Simulation summary

| Formula | Symmetry | Method | Undoped Seebeck coefficient (900 K) [μV/K] |
|---|---|---|---|
| Hf2SeS3 | P-3m1 | HSE06 + spin-orbit coupling | 51 |